Calculated properties

tetragonal Fe6 Hf1 Ir1 (space group P4/mmm) / WC (remark: doubtful: it includes the strain energy of another functional's geometry) / energy of formation -0.04 eV per atom
HgSc2Zr (space group P4/mmm) / r2SCAN meta-GGA / energy of formation -0.28 eV per atom
rhombohedral Au2 Ga1 Pt1 Sc4 (space group R-3m) / DFT-LDA (remark: doubtful: it includes the strain energy of another functional's geometry) / energy of formation -0.89 eV per atom
trigonal Bi1 Br6 Cd1 Cs1 (space group P-31c) / PET-MAD-S 1.6 (machine-learned potential) / energy of formation -1.33 eV per atom